DFT results

Calculations on Cu4BaSeS2 (P4/mmm) with r2SCAN yield a calculated lowest direct bandgap of 0.18 eV.

With HSE06, we obtain for C12H9I2N3Pb (Cc) a calculated lowest direct bandgap of 2.53 eV, a calculated electronic band gap Eg with SOC included of 2.35 eV and a calculated spin-orbit-corrected direct band-gap energy of 2.51 eV.